DFT results

Compound  Case  Functional  Remark  Mean length of the stretching bonds [Å]
α-cristobalite SiO2(101) with 4.9 Si-CH3 per nm²  band of the Si-C stretch of CH3 bonded to Si (mixed with the motion of the slab's own bonds; 8 modes per cell), A_cell = 1.6 nm²  rev-vdW-DF2  -  1.854
clean Si(001)-(2×1) surface  band of the Si-Si stretch of SiH2 bonded to Si (one mode per cell) at the reacting site after the step Si2H6(g) → Si2H5* + H* (at the two atoms of one dimer (bare Si and bare Ge)), A_cell = 2.4 nm²  rev-vdW-DF2  the product may have lower forms  2.358